DFT results

unsupported 4-cation-layer (001) slab cleaved from ferroelectric o-ZrO2 (Pca21), P along c, 1 F⁻ adsorbed on the P+ surface and 1 F substituting for O on the P− surface per 27 Å² | PBEsol on r²SCAN+rVV10 geometries (remark: not checked against measurements; rough, as the bare film leaves this phase) | E(modified film + released H2O) − E(bare film + consumed HF), per pair of charges added to the faces: -1.507 eV
unsupported 8-cation-layer (001) slab cleaved from ferroelectric o-HfO2 (Pca21), 2 × (2 F in place of one O) on each side of the 26 Å² cell, polar c-axis, sides named by the as-cut polarization direction | LDA on r²SCAN+rVV10 geometries (remark: not checked against measurements; the film left that phase as it relaxed, and what it became depends on the search; rough, as the bare film leaves this phase) | energy of the exchange reaction between the bare film and HF, evolving H2O, per O replaced by 2 F (negative if exothermic): -2.766 eV
unsupported 6-cation-layer (001) slab cleaved from ferroelectric o-Hf0.5Zr0.5O2 (Pca21), polar axis c, Hf and Zr in alternate planes, with 1 × (O replaced by N on the positive face and O replaced by F on the negative face) per 26 Å² cell | one-shot HSE06 on r²SCAN+rVV10 orbitals and geometries (remark: not checked against measurements; rough, as the bare film leaves this phase) | energy change from the bare film (per pair of charges put on the faces, taking up HF and NH3 and giving off H2O, negative if favorable): 2.322 eV